Computed values

bare Cu(111) surface, tricarbonyl(trimethylenemethane)ruthenium adsorbed on a full inhibitor layer of 2,2,6,6-tetramethyl-3,5-heptanedione (enol) (bound by Hthd → C11H19O2* + ½ H2; 1.3 per nm²), in-plane cell area 1.48 nm², pressure of the gas 10 Pa | transition-state theory on rev-vdW-DF2//r2SCAN+rVV10 (remark: not checked against measurements; the inhibitors move aside, over an unknown barrier; with estimated vibrations) | log10 of the equilibrium fractional coverage by the intact molecule, ignoring reactions (250 °C) -12.9
bare C54-phase TiSi2(001), MoO2Cl2 adsorbed on a full inhibitor layer of butylphosphonic acid (bound by BuPO3H2 → PC4H10O3* + H*; 3.8 per nm²), less one molecule per cell,, in-plane cell area 1.57 nm², pressure of the gas 10 Pa | transition-state theory on r2SCAN+rVV10 (remark: not checked against measurements; the slab has a lower form; with estimated vibrations) | log10 of the equilibrium fractional coverage by the intact molecule, ignoring reactions (400 °C) -3.0
amorphous Si3N4 with 4.3 NH2 and 4.3 NH per nm², tetrakis(dimethylamido)hafnium adsorbed on a full inhibitor layer of 1,2-ethanedithiol (bound by ethanedithiol + NH2* → C2H5S2* + NH3; 3.4 per nm²), less one molecule per cell,, 1.16 nm² cell, gas at 10 Pa | transition-state theory on r2SCAN+rVV10 (remark: not checked against measurements; one patch of a glass that a learned potential made; the reference layer relaxed to a lower form; the slab has a lower form; with estimated vibrations) | log10 of the equilibrium fractional coverage by the intact molecule, ignoring reactions (250 °C) -7.7
bare c-TaN(100) (distorted), MoO2Br2 adsorbed, in-plane cell area 1.54 nm², pressure of the gas 10 Pa | transition-state theory on rev-vdW-DF2//r2SCAN+rVV10 (remark: not checked against measurements; its electronic state is in doubt; the ideal slab's distortion is peculiar to this cell) | log10 of the equilibrium fractional coverage by the intact molecule, ignoring reactions (250 °C) 0.0
bare W(110) surface, ZrCl4 adsorbed on a full inhibitor layer of butanethiol (bound by BuSH → C4H9S* + ½ H2; 6.1 per nm²), in-plane cell area 1.48 nm², pressure of the gas 10 Pa | transition-state theory on optB88-vdW//r2SCAN+rVV10 (remark: not checked against measurements; with estimated vibrations) | log10 of the equilibrium fractional coverage by the intact molecule, ignoring reactions (250 °C) -8.4
OH-terminated amorphous SiO2 (4.1 OH nm⁻²), HfCl4 adsorbed on a full inhibitor layer of phenylphosphonic acid (bound by PhPO3H2 + OH* → PC6H6O3* + H2O; 3.4 per nm²), less one molecule per cell,, in-plane cell area 1.45 nm², pressure of the gas 10 Pa | transition-state theory on ωB97M-V//r2SCAN+rVV10 (remark: not checked against measurements; one patch of a glass that a learned potential made; the slab has a lower form; with estimated vibrations) | log10 of the equilibrium fractional coverage by the intact molecule, ignoring reactions (250 °C) 0.0
Ru(0001) surface covered by a quarter monolayer of oxygen on hcp sites in a (2×2) pattern, HfCl4 adsorbed on a full inhibitor layer of aniline (bound by aniline → C6H6N* + ½ H2; 4.0 per nm²), less one molecule per cell,, in-plane cell area 1.76 nm², pressure of the gas 10 Pa | transition-state theory on optB88-vdW//r2SCAN+rVV10 (remark: not checked against measurements; with estimated vibrations) | log10 of the equilibrium fractional coverage by the intact molecule, ignoring reactions (250 °C) 0.0
bare (100) face of TiN, tricarbonyl(trimethylenemethane)ruthenium adsorbed on a full inhibitor layer of CF3C2H4SH (bound by CF3C2H4SH → C3H4SF3* + ½ H2; 5.6 per nm²), in-plane cell area 1.78 nm², pressure of the gas 10 Pa | transition-state theory on r2SCAN+rVV10 (remark: not checked against measurements; with estimated vibrations) | log10 of the equilibrium fractional coverage by the intact molecule, ignoring reactions (250 °C) -11.6